MoN2Zn (space group P63mc, hexagonal), p-type conduction
functional: r2SCAN + SOC
remark: The undoped crystal's own electrons and holes change the coefficient by 10 μV/K or more up to 10¹⁹ per cm³ at 300 K, up to 10²⁰ at 600 K and up to 10²⁰ at 900 K, and the second set's often at heavier doping and lower temperature too. Those values, of which some even have their sign reversed, hang on the gap, and on giving electrons and holes the same relaxation time. r2SCAN usually makes a gap too narrow. HSE06 gives these bands a gap of 0.53 eV
thermopower at 300 K for a doping level of 1e+18 cm⁻³: -73 μV K⁻¹
thermopower at 300 K for a doping level of 1e+19 cm⁻³: 86 μV K⁻¹
thermopower at 300 K for a doping level of 1e+20 cm⁻³: 74 μV K⁻¹

S3SnSr (space group Pnma, orthorhombic), p-type conduction
functional: r2SCAN + SOC
remark: The undoped crystal's own electrons and holes change the coefficient by 10 μV/K or more up to 10¹⁸ per cm³ at 900 K, and the second set's often at heavier doping and lower temperature too. Those values hang on the gap, and on giving electrons and holes the same relaxation time. r2SCAN usually makes a gap too narrow. HSE06 gives these bands a gap of 1.61 eV
thermopower at 300 K for a doping level of 1e+18 cm⁻³: 620 μV K⁻¹
thermopower at 300 K for a doping level of 1e+19 cm⁻³: 422 μV K⁻¹
thermopower at 300 K for a doping level of 1e+20 cm⁻³: 226 μV K⁻¹
thermopower at 300 K for a doping level of 1e+21 cm⁻³: 56 μV K⁻¹

N3YZn3 (space group P63/mmc, hexagonal), p-type conduction
functional: HSE06 + SOC
thermopower at 300 K for a doping level of 1e+18 cm⁻³: 551 μV K⁻¹
thermopower at 300 K for a doping level of 1e+19 cm⁻³: 356 μV K⁻¹
thermopower at 300 K for a doping level of 1e+20 cm⁻³: 175 μV K⁻¹
thermopower at 300 K for a doping level of 1e+21 cm⁻³: 41 μV K⁻¹

Ba3MoO6 (space group R-3, rhombohedral), p-type conduction
functional: r2SCAN + SOC
remark: The holes are so heavy that they may hop rather than move in bands, which the calculation assumes
thermopower at 300 K for a doping level of 1e+18 cm⁻³: 774 μV K⁻¹
thermopower at 300 K for a doping level of 1e+19 cm⁻³: 575 μV K⁻¹
thermopower at 300 K for a doping level of 1e+20 cm⁻³: 377 μV K⁻¹
thermopower at 300 K for a doping level of 1e+21 cm⁻³: 181 μV K⁻¹

C4H9NaO7 (space group P-1, triclinic), electrons in the conduction band
functional: HSE06 + SOC
thermopower at 300 K for a doping level of 1e+18 cm⁻³: -649 μV K⁻¹
thermopower at 300 K for a doping level of 1e+19 cm⁻³: -451 μV K⁻¹
thermopower at 300 K for a doping level of 1e+20 cm⁻³: -253 μV K⁻¹
thermopower at 300 K for a doping level of 1e+21 cm⁻³: -72 μV K⁻¹

Al4CdO7 (space group C2/c, monoclinic), p-type conduction
functional: r2SCAN + SOC
thermopower at 300 K for a doping level of 1e+18 cm⁻³: 691 μV K⁻¹
thermopower at 300 K for a doping level of 1e+19 cm⁻³: 493 μV K⁻¹
thermopower at 300 K for a doping level of 1e+20 cm⁻³: 293 μV K⁻¹
thermopower at 300 K for a doping level of 1e+21 cm⁻³: 81 μV K⁻¹

ThSe3 (space group P21/m), holes
functional: r2SCAN + SOC
remark: The undoped crystal's own electrons and holes change the coefficient by 10 μV/K or more up to 10¹⁸ per cm³ at 900 K, and the second set's often at heavier doping and lower temperature too. Those values hang on the gap, and on giving electrons and holes the same relaxation time. r2SCAN usually makes a gap too narrow. HSE06 gives these bands a gap of 2.04 eV
thermopower at 300 K for a doping level of 1e+18 cm⁻³: 659 μV K⁻¹
thermopower at 300 K for a doping level of 1e+19 cm⁻³: 461 μV K⁻¹
thermopower at 300 K for a doping level of 1e+20 cm⁻³: 265 μV K⁻¹
thermopower at 300 K for a doping level of 1e+21 cm⁻³: 93 μV K⁻¹

ordered Mg0.2Cd0.8Se (space group R3m, rhombohedral), electrons in the conduction band
functional: HSE06 + SOC
thermopower at 300 K for a doping level of 1e+18 cm⁻³: -238 μV K⁻¹
thermopower at 300 K for a doping level of 1e+19 cm⁻³: -85 μV K⁻¹
thermopower at 300 K for a doping level of 1e+20 cm⁻³: -21 μV K⁻¹